Calculated properties

With vdW-DF-C09, we obtain for a Vac_Al^{×} center in InGa2AlP4 [P3m1] (32-atom cell) (remark: doubtful: the moment doesn't fit the electron count, so bands are partly filled on this k-mesh) a net magnetic moment of the simulation cell (spin only) of 0.562 μ_B and a highest spin moment of any atom of 0.146 μ_B.
With PBEsol, we obtain for the (10-11) surface of La2Pd6In [P-3m1] (3.9 Å film) a vacuum work function of 3.17 eV.
With AM05, we obtain for a S_P center (site 3 of 3) in InAl2P3 [Cc] (1 in 24) (remark: doubtful: it includes the strain energy of another functional's geometry) a ΔE_sub of 0.31 eV.
Calculations on a Vac_S^{×} center (next to 2 Fe, 1 Rh and 1 S) in FeRhS4 [P21/c] (24-atom cell, from the pure elements) with PET-OMAD-S (machine-learned potential) yield an E_f of 2.30 eV.
With HSE06, we obtain for a Re_Zn center in chalcopyrite ZnSnP2 [I-42d] (1 in 8) a computed largest E_g near the Fermi energy of 0.273 eV, a computed energy gap between occupied and unoccupied states of 0.000 eV, a net magnetic moment of the simulation cell (spin only) of 1 μ_B and a highest spin moment of any atom of 0.357 μ_B. In experiments on ZnSnP2 (chalcopyrite, I-42d), the band gap is 1.45 eV (300 K, direct, undoped).
With HISS+SOC, we obtain for the PdCu3(100) surface [I4/mmm] (3.7 Å film) a computed band gap of 0.00 eV. Experiment gives bulk PdCu3 (Fm-3m) a band gap of 0 eV (a metal, no gap).
Calculations on a Vac_Al^{×} center (site 5 of 7) in Al7P5As2 [R3m] (56-atom cell, from the pure elements) with LDA (remark: doubtful: it includes the strain energy of another functional's geometry) yield an E_f of 5.10 eV.
Calculations on the KTaN2(110) surface [I-42d] (8.2 Å film) with r2SCAN+rVV10 yield a conduction band minimum below the vacuum level of 2.46 eV.